[HSE06 hybrid DFT] orthorhombic calcium magnesium oxide (Ca3MgO4) (Cmmm), +1.6% axial strain along [001] at fixed cross-section: calculated band gap = 5.58 eV
[HSE06 hybrid DFT] SrHfV2O8 (P-3m1): calculated smallest direct gap = 4.793 eV
[BLYP] tetragonal ordered Cs0.5Rb0.5CaBi (P4mm): elastic constant C13 = 9.07 GPa, elastic constant C33 = 19.84 GPa, elastic constant C44 = 5.20 GPa, Poisson's ratio (Hill average) = 0.265, longitudinal speed of sound in a polycrystal = 2.396 km/s, transverse speed of sound in a polycrystal = 1.355 km/s
[GAM] cubic intermetallic Ni2AuAg (Fm-3m) (remark: without LO-TO splitting): highest zone-center phonon = 213 cm⁻¹